HSE06 predicts that Ta4Ir4Al7Pb [C2/m] (far pair) (remark: doubtful: it includes the strain energy of another functional's geometry) has a defect pairing energy (negative when pairing is favourable) of 0.008 eV.
r2SCAN gives Bi on the Sn site in BeSnPAs [#24] (on 1 of 10 sublattice sites) a M_tot per cell of 1 μB and a largest on-site spin moment of 0.129 μB.
MACE-MPA-0 (machine-learned potential) predicts that the (101) surface plane of Ti3MoCo2 [#123] (11.4 Å thin film) has a γ_surf of 2.5 J m⁻².
LAK predicts that Pb on the Ge site in Mg3PtAl3Ge2 [#189] (on 1 of 6 sublattice sites) (remark: doubtful: it includes the strain energy of another functional's geometry) has an energy of substitution of 1.3 eV.
PBEsol gives S on the Te site in MgPd7As2Te2 [#139] (on 1 of 4 sublattice sites) an energy of substitution of 0.7 eV.
r2SCAN predicts that a neutral Te vacancy (site 2 of 2) in La8SnBi3Te4 [#166] (calculated in a cell of 32 atoms) has an average displacement of first-nearest-neighbor atoms away from the defect site of -0.019 Å and a largest atomic shift in the host crystal of 0.059 Å.
N12 predicts that a neutral La vacancy (17-fold site) in La5Si3O [#69] (calculated in a cell of 36 atoms) has a near-Fermi-level density of states (DOS, window half-width ≈ 0.4 eV) of 0.781 states/eV per atom.
HSE06 gives Ti3VC2N2 [#12] a calculated VBM–CBM gap of 0.0 eV.
HSE06 gives a neutral Cu interstitial in BeZnSe2 [Cm] (32-atom cell, from the pure elements) (remark: doubtful: it includes the strain energy of another functional's geometry) a formation enthalpy of 3.3 eV.
r2SCAN+D3(BJ) predicts that ordered WSe1.75S0.25 [#8] has a mean atomic volume of 20 Å3/atom.
r2SCAN predicts that the (100) surface plane of Nb2WMo8 [#12] (7.8 Å thin film) has a γ_surf of 3.2 J m⁻².
HISS gives a neutral Se vacancy (site 3 of 3) in ordered Sn0.5Ge0.5S0.5Se1.5 [#12] (calculated in a cell of 24 atoms) a calculated maximum bandgap in the neighbourhood of the Fermi energy of 0.491 eV and a calculated HOMO-LUMO gap of 0.491 eV.